DLPNO-CCSD(T)/CBS//B3LYP-D4 plus ωB97M-V/SMD solvation gives aqueous-phase Si–H hydrolysis by H2O in the SiH(SiH3)2-H cluster model of Si (extra explicit H2O: 4, medium: pure water, mechanism: associative) (remark: this method missed its lab check) a Gibbs energy of the reactant complex relative to the separated reactants (25 °C) of 27.8 kJ/mol, a Gibbs energy of the intermediate relative to the separated reactants (adduct, 25 °C) of 132.5 kJ/mol, a Gibbs energy of the second transition state relative to the separated reactants (Si-H breaks and 2 H transfers, 25 °C) of 141.4 kJ/mol and a Gibbs energy of the product complex relative to the separated reactants (25 °C) of -21.9 kJ/mol. ωB97M-V/SMD//B3LYP-D4 predicts that the aqueous cleavage of the Si-O bond of Si(OSiH3)3-OH (a cluster model of SiO2) by OH⁻ (extra explicit waters: 3, etchant: 1 M, mechanism: associative) (remark: this method missed its lab check) has a Gibbs energy of the reactant complex relative to the separated reactants (25 °C) of -23.1 kJ/mol, a Gibbs energy of the first transition state relative to the separated reactants (Si-O forms and 2 H transfers, 25 °C) of 48.3 kJ/mol, a Gibbs energy of the intermediate relative to the separated reactants (adduct, 25 °C) of -4.6 kJ/mol, a Gibbs energy of the second transition state relative to the separated reactants (Si-O breaks and 2 H transfers, 25 °C) of 48.1 kJ/mol and a Gibbs energy of the product complex relative to the separated reactants (25 °C) of -24.4 kJ/mol. DLPNO-CCSD(T)/CBS//B3LYP-D4 plus ωB97M-V/SMD solvation gives neutral Si–N hydrolysis of Si(NH2)2(OH)-NH2 (Si3N4 cluster model) in water (extra explicit H2O: 3, medium: pure water, mechanism: associative) (remark: this method missed its lab check) a Gibbs energy of the reactant complex relative to the separated reactants (25 °C) of 12.1 kJ/mol, a Gibbs energy of the first transition state relative to the separated reactants (Si-O forms and 2 H transfers, 25 °C) of 66.7 kJ/mol, a Gibbs energy of the intermediate relative to the separated reactants (adduct, 25 °C) of -7.2 kJ/mol, a Gibbs energy of the second transition state relative to the separated reactants (Si-N breaks, 25 °C) of 0.2 kJ/mol and a Gibbs energy of the product complex relative to the separated reactants (25 °C) of -60.7 kJ/mol. r2SCAN-D4/SMD//B3LYP-D4 predicts that the aqueous oxidation of the Si-H bond of Si(SiH3)3-H (a cluster model of silicon) by H2O2 with HF (3 extra explicit H2O, preassociated etchant at 1 mol/L, concerted oxidation) (remark: this method missed its lab check) has a Gibbs energy of the reactant complex relative to the separated reactants (25 °C) of 25.2 kJ/mol, a Gibbs energy of the transition state relative to the separated reactants (Si-O forms, H-O forms, Si-H breaks, O-O breaks and 4 H transfers, 25 °C) of 91.9 kJ/mol and a Gibbs energy of the product complex relative to the separated reactants (25 °C) of -381.9 kJ/mol. PBE0-D3(BJ)/SMD//B3LYP-D4 gives Si–N bond cleavage by F⁻ in the silicon nitride cluster model Si(OH)3-NH2 in aqueous solution (extra explicit waters: 4, etchant: 1 M, mechanism: associative) (remark: this method missed its lab check) a Gibbs energy of the reactant complex relative to the separated reactants (25 °C) of 1.7 kJ/mol, a Gibbs energy of the first transition state relative to the separated reactants (Si-F forms, 25 °C) of 43.6 kJ/mol, a Gibbs energy of the first intermediate relative to the separated reactants (adduct, 25 °C) of 27.3 kJ/mol, a Gibbs energy of the second transition state relative to the separated reactants (H transfer, 25 °C) of 34.6 kJ/mol, a Gibbs energy of the second intermediate relative to the separated reactants (adduct, 25 °C) of 14.9 kJ/mol and a Gibbs energy of the third transition state relative to the separated reactants (H transfer, 25 °C) of 15.9 kJ/mol. ωB97M-V/SMD//B3LYP-D4 gives Ge-Ge bond cleavage by NH3 in the germanium cluster model Ge(GeH3)(OH)2-GeH3 in water (adduct-free direct pathway, 1 M etchant, 3 added explicit waters) (remark: this method missed its lab check) a Gibbs energy of the reactant complex relative to the separated reactants (25 °C) of 20.0 kJ/mol, a Gibbs energy of the first transition state relative to the separated reactants (Ge-N forms and Ge-Ge breaks, 25 °C) of 120.6 kJ/mol, a Gibbs energy of the intermediate relative to the separated reactants (with the bond broken and a new group on the center, 25 °C) of 116.8 kJ/mol, a Gibbs energy of the second transition state relative to the separated reactants (H transfer, 25 °C) of 131.7 kJ/mol and a Gibbs energy of the product complex relative to the separated reactants (25 °C) of 23.0 kJ/mol. LC-ωPBE-D3(BJ)/SMD//B3LYP-D4 predicts that the aqueous cleavage of the Si-N bond of Si(NH2)2-NH in the ring Si(NH2)2NH(SiH2NH) (a cluster model of silicon nitride) by HF with H3O⁺ (microsolvated by 3 additional H2O, c(preassociated etchant) = 1 mol/L, associative path) (remark: this method missed its lab check) has a Gibbs energy of the reactant complex relative to the separated reactants (25 °C) of -28.0 kJ/mol, a Gibbs energy of the first transition state relative to the separated reactants (Si-F forms and H transfer, 25 °C) of -13.3 kJ/mol, a Gibbs energy of the first intermediate relative to the separated reactants (adduct, 25 °C) of -66.0 kJ/mol, a Gibbs energy of the second intermediate relative to the separated reactants (adduct, 25 °C) of -125.2 kJ/mol, a Gibbs energy of the third transition state relative to the separated reactants (Si-N breaks, 25 °C) of -119.1 kJ/mol and a Gibbs energy of the product complex relative to the separated reactants (25 °C) of -236.4 kJ/mol. r2SCAN-D4/SMD//B3LYP-D4 predicts that the breaking of the V-O bond in a cluster model of V2O5, VO(OH)2-OVO(OH)2, by aqueous H2O2 along a pathway that preserves the latter's O-O bond (3 extra explicit H2O, [etchant] = 1 M, incoming ligand coordinates to the metal first) (remark: this method missed its lab check; includes the metal's uptake of water; the metal may hold too few waters; forms with a further bridge, which can be much lower, were left out) has a Gibbs energy of the reactant complex relative to the separated reactants (25 °C) of 16.1 kJ/mol, a Gibbs energy of the first transition state relative to the separated reactants (V-O forms, 25 °C) of 38.4 kJ/mol, a Gibbs energy of the first intermediate relative to the separated reactants (with the bond whole and a new group other than water on the metal, 25 °C) of 27.5 kJ/mol, a Gibbs energy of the second intermediate relative to the separated reactants (with the bond whole and a new group other than water on the metal, 25 °C) of -3.2 kJ/mol, a Gibbs energy of the third transition state relative to the separated reactants (V-O forms and H transfer, 25 °C) of 18.3 kJ/mol and a Gibbs energy of the third intermediate relative to the separated reactants (with the bond whole and a new group other than water on the metal, 25 °C) of -30.5 kJ/mol. r2SCAN-D4/SMD//B3LYP-D4 gives the Si-O bond-breaking step in wet etching of borosilicate glass (cluster model SiF3-OB(OH)3⁻) by aqueous HF2⁻ (extra explicit waters: 3, etchant: 1 M, mechanism: associative) (remark: this method missed its lab check; continuum solvation is poor at so high a charge) a Gibbs energy of the reactant complex relative to the separated reactants (25 °C) of 17.0 kJ/mol, a Gibbs energy of the first transition state relative to the separated reactants (Si-F forms, 25 °C) of 22.6 kJ/mol, a Gibbs energy of the first intermediate relative to the separated reactants (adduct, 25 °C) of -16.2 kJ/mol, a Gibbs energy of the second transition state relative to the separated reactants (Si-O forms and H transfer, 25 °C) of 11.3 kJ/mol, a Gibbs energy of the second intermediate relative to the separated reactants (adduct, 25 °C) of -12.4 kJ/mol and a Gibbs energy of the third transition state relative to the separated reactants (H transfer, 25 °C) of -16.8 kJ/mol. ωB97M-V/C-PCM//B3LYP-D4 gives the SiH(SiH3)2-H + HO2⁻ reaction (aqueous Si-H oxidation, cluster model of Si) (no further explicit waters, etchant at 1 mol/L) (remark: this method missed its lab check; with so few waters the separated reactants lie too high, so the etchant seems too reactive) a Gibbs energy of the reactant complex relative to the separated reactants (25 °C) of 29.1 kJ/mol and a Gibbs energy of the product complex relative to the separated reactants (25 °C) of -441.4 kJ/mol. ωB97M-V/C-PCM//B3LYP-D4 gives Si–O bond cleavage by H3PO4 in the low-k organosilicate cluster model Si(CH3)2F-OSiH3 in aqueous solution (extra explicit waters: 3, etchant: 1 M, mechanism: associative) (remark: this method missed its lab check) a Gibbs energy of the reactant complex relative to the separated reactants (25 °C) of 32.3 kJ/mol, a Gibbs energy of the intermediate relative to the separated reactants (adduct, 25 °C) of 89.1 kJ/mol, a Gibbs energy of the second transition state relative to the separated reactants (Si-O breaks and 3 H transfers, 25 °C) of 96.0 kJ/mol and a Gibbs energy of the product complex relative to the separated reactants (25 °C) of 25.6 kJ/mol. LC-ωPBE-D3(BJ)/SMD//B3LYP-D4 predicts that the oxidation of the Ge-Si bond in the SiGe cluster model Ge(OH)3-SiH3 by aqueous peracetic acid (3 extra explicit H2O, [etchant] = 1 M, multistep oxidation pathway) (remark: this method missed its lab check) has a Gibbs energy of the reactant complex relative to the separated reactants (25 °C) of 22.0 kJ/mol, a Gibbs energy of the first transition state relative to the separated reactants (Si-O forms and 2 H transfers, 25 °C) of 76.9 kJ/mol, a Gibbs energy of the first intermediate relative to the separated reactants (with the bond whole, 25 °C) of 75.5 kJ/mol, a Gibbs energy of the second transition state relative to the separated reactants (H transfer, 25 °C) of 78.7 kJ/mol, a Gibbs energy of the second intermediate relative to the separated reactants (with the bond whole, 25 °C) of 81.8 kJ/mol and a Gibbs energy of the third intermediate relative to the separated reactants (with the bond broken and nothing in its place, 25 °C) of 37.8 kJ/mol. r2SCAN-D4/SMD//B3LYP-D4 predicts that the Si(NHSiH3)(OSiH3)(OH)-OSiH3 + HF2⁻ reaction in water (Si–O cleavage, silicon oxynitride cluster model) (extra explicit waters: 3, etchant: 1 M, mechanism: associative) (remark: this method missed its lab check) has a Gibbs energy of the reactant complex relative to the separated reactants (25 °C) of 9.0 kJ/mol, a Gibbs energy of the first transition state relative to the separated reactants (Si-F forms, 25 °C) of 35.1 kJ/mol, a Gibbs energy of the first intermediate relative to the separated reactants (adduct, 25 °C) of 24.1 kJ/mol, a Gibbs energy of the second intermediate relative to the separated reactants (adduct, 25 °C) of 23.2 kJ/mol, a Gibbs energy of the third transition state relative to the separated reactants (Si-O breaks, 25 °C) of 38.6 kJ/mol and a Gibbs energy of the product complex relative to the separated reactants (25 °C) of 9.3 kJ/mol. PBE0-D3(BJ)/SMD//B3LYP-D4 gives the aqueous cleavage of the Si-H bond of Si(SiH3)(SnH3)(OH)-H (a cluster model of SiGeSn) by water (3 further explicit waters, in pure water, direct path with no adduct) (remark: this method missed its lab check) a Gibbs energy of the reactant complex relative to the separated reactants (25 °C) of 8.3 kJ/mol, a Gibbs energy of the transition state relative to the separated reactants (Si-O forms, Si-H breaks and 3 H transfers, 25 °C) of 101.3 kJ/mol and a Gibbs energy of the product complex relative to the separated reactants (25 °C) of -57.0 kJ/mol. ωB97M-V/SMD//B3LYP-D4 predicts that the aqueous silicon nitride etch step in which water breaks the Si-N bond of the model cluster SiF3-N(SiH3)2 with the help of ethylene diamine (extra explicit waters: 3, etchant: 1 M, mechanism: associative) (remark: this method missed its lab check) has a Gibbs energy of the reactant complex relative to the separated reactants (25 °C) of 23.6 kJ/mol, a Gibbs energy of the first intermediate relative to the separated reactants (adduct, 25 °C) of 1.7 kJ/mol, a Gibbs energy of the second intermediate relative to the separated reactants (adduct, 25 °C) of -55.7 kJ/mol, a Gibbs energy of the third transition state relative to the separated reactants (Si-O forms and H transfer, 25 °C) of -19.0 kJ/mol, a Gibbs energy of the third intermediate relative to the separated reactants (adduct, 25 °C) of -32.1 kJ/mol and a Gibbs energy of the fourth transition state relative to the separated reactants (H transfer, 25 °C) of -8.8 kJ/mol. LC-ωPBE-D3(BJ)/SMD//B3LYP-D4 gives the aqueous cleavage of the Si-N bond of Si(OSi(OH)3)(OH)2-NHSiH3 (a cluster model of nitride with silica on it) by HF with H3O⁺ (microsolvated by 3 additional H2O, c(preassociated etchant) = 1 mol/L, associative path) (remark: this method missed its lab check) a Gibbs energy of the reactant complex relative to the separated reactants (25 °C) of 19.4 kJ/mol, a Gibbs energy of the first transition state relative to the separated reactants (Si-F forms, 25 °C) of 33.5 kJ/mol, a Gibbs energy of the intermediate relative to the separated reactants (adduct, 25 °C) of -16.3 kJ/mol, a Gibbs energy of the second transition state relative to the separated reactants (Si-N breaks, 25 °C) of 5.8 kJ/mol and a Gibbs energy of the product complex relative to the separated reactants (25 °C) of -63.3 kJ/mol. ωB97M-V/C-PCM//B3LYP-D4 gives the reaction of the silicon oxynitride model cluster Si(NHSiH3)(OSiH3)(OH)-NHSiH3 with aqueous F⁻ to break the Si–N bond (extra explicit waters: 3, etchant: 1 M, mechanism: associative) (remark: this method missed its lab check) a Gibbs energy of the reactant complex relative to the separated reactants (25 °C) of 20.4 kJ/mol, a Gibbs energy of the first transition state relative to the separated reactants (Si-F forms, 25 °C) of 42.9 kJ/mol, a Gibbs energy of the first intermediate relative to the separated reactants (adduct, 25 °C) of 16.2 kJ/mol, a Gibbs energy of the second transition state relative to the separated reactants (H transfer, 25 °C) of 63.1 kJ/mol, a Gibbs energy of the second intermediate relative to the separated reactants (adduct, 25 °C) of 57.2 kJ/mol and a Gibbs energy of the third transition state relative to the separated reactants (Si-N breaks and H transfer, 25 °C) of 57.7 kJ/mol. PBE0-D3(BJ)/SMD//B3LYP-D4 gives the aqueous cleavage of the Si-Cl bond of Si(OSiH3)2(OH)-Cl (a cluster model of SiO2 with leftover Cl) by HF (extra explicit waters: 3, etchant: 1 M, mechanism: associative) (remark: this method missed its lab check) a Gibbs energy of the reactant complex relative to the separated reactants (25 °C) of 19.2 kJ/mol, a Gibbs energy of the first transition state relative to the separated reactants (Si-F forms and 2 H transfers, 25 °C) of 49.4 kJ/mol, a Gibbs energy of the intermediate relative to the separated reactants (adduct, 25 °C) of 28.9 kJ/mol and a Gibbs energy of the product complex relative to the separated reactants (25 °C) of -24.1 kJ/mol. r2SCAN-D4/SMD//B3LYP-D4 gives Si–O bond cleavage at SiF2-O in the SiF2O(SiH2O)2 ring (a cluster model of strained SiO2) by HF in aqueous solution (extra explicit waters: 3, etchant: 1 M, mechanism: associative) (remark: this method missed its lab check) a Gibbs energy of the reactant complex relative to the separated reactants (25 °C) of 16.8 kJ/mol, a Gibbs energy of the first transition state relative to the separated reactants (Si-F forms and 2 H transfers, 25 °C) of 36.2 kJ/mol, a Gibbs energy of the intermediate relative to the separated reactants (adduct, 25 °C) of 19.5 kJ/mol, a Gibbs energy of the second transition state relative to the separated reactants (Si-O breaks and H transfer, 25 °C) of 33.3 kJ/mol and a Gibbs energy of the product complex relative to the separated reactants (25 °C) of 3.8 kJ/mol. PBE0-D3(BJ)/SMD//B3LYP-D4 predicts that the aqueous cleavage of the Ge-H bond of Ge(OH)3-H by HF2⁻ (3 further explicit waters, etchant at 1 mol/L, associative path) (remark: this method missed its lab check) has a Gibbs energy of the reactant complex relative to the separated reactants (25 °C) of 8.6 kJ/mol, a Gibbs energy of the first transition state relative to the separated reactants (Ge-F forms, 25 °C) of 38.0 kJ/mol, a Gibbs energy of the intermediate relative to the separated reactants (adduct, 25 °C) of 29.8 kJ/mol, a Gibbs energy of the second transition state relative to the separated reactants (Ge-H breaks and H transfer, 25 °C) of 109.2 kJ/mol and a Gibbs energy of the product complex relative to the separated reactants (25 °C) of -16.0 kJ/mol. r2SCAN-D4/SMD//B3LYP-D4 gives HF-induced Si–Si bond scission in the silicon model cluster SiH2(OH)–SiH3 in the aqueous phase (extra explicit waters: 3, etchant: 1 M, mechanism: associative) (remark: this method missed its lab check) a Gibbs energy of the reactant complex relative to the separated reactants (25 °C) of 16.1 kJ/mol, a Gibbs energy of the first intermediate relative to the separated reactants (adduct, 25 °C) of 50.1 kJ/mol, a Gibbs energy of the second transition state relative to the separated reactants (Si-Si breaks, 25 °C) of 77.9 kJ/mol, a Gibbs energy of the second intermediate relative to the separated reactants (with the bond broken and a new group on the center, 25 °C) of 63.8 kJ/mol and a Gibbs energy of the product complex relative to the separated reactants (25 °C) of -97.1 kJ/mol. ωB97M-V/C-PCM//B3LYP-D4 predicts that the splitting of the Si–Si linkage in Si(OH)3-SiH3 (a molecular model of silicon) by the combined action of HF and ethanoic acid in water (microsolvated by 3 additional H2O, c(preassociated etchant) = 1 mol/L, associative path) (remark: this method missed its lab check) has a Gibbs energy of the reactant complex relative to the separated reactants (25 °C) of 15.3 kJ/mol, a Gibbs energy of the first transition state relative to the separated reactants (Si-F forms, 25 °C) of 57.1 kJ/mol, a Gibbs energy of the intermediate relative to the separated reactants (adduct, 25 °C) of 42.6 kJ/mol, a Gibbs energy of the second transition state relative to the separated reactants (Si-Si breaks and H transfer, 25 °C) of 78.5 kJ/mol and a Gibbs energy of the product complex relative to the separated reactants (25 °C) of -120.6 kJ/mol. DLPNO-CCSD(T)/CBS//B3LYP-D4 plus ωB97M-V/SMD solvation gives Si-O scission by HF2⁻(aq) in Si(CH3)3-OSi(OH)3 (silylated oxide/low-k cluster model) (extra explicit waters: 3, etchant: 1 M, mechanism: associative) (remark: this method missed its lab check) a Gibbs energy of the reactant complex relative to the separated reactants (25 °C) of 14.4 kJ/mol, a Gibbs energy of the intermediate relative to the separated reactants (adduct, 25 °C) of 93.0 kJ/mol and a Gibbs energy of the product complex relative to the separated reactants (25 °C) of 17.8 kJ/mol. LC-ωPBE-D3(BJ)/SMD//B3LYP-D4 predicts that the aqueous cleavage of the Si-O bond of Si(OCH3)2(CH2OC(O)(C(CH3)(=CH2)))-OCH3 by OH⁻ (extra explicit waters: 3, etchant: 1 M, mechanism: associative) (remark: this method missed its lab check) has a Gibbs energy of the reactant complex relative to the separated reactants (25 °C) of 35.4 kJ/mol, a Gibbs energy of the first transition state relative to the separated reactants (Si-O forms, 25 °C) of 63.1 kJ/mol, a Gibbs energy of the intermediate relative to the separated reactants (adduct, 25 °C) of 14.0 kJ/mol, a Gibbs energy of the second transition state relative to the separated reactants (Si-O breaks and 2 H transfers, 25 °C) of 45.5 kJ/mol and a Gibbs energy of the product complex relative to the separated reactants (25 °C) of -16.3 kJ/mol.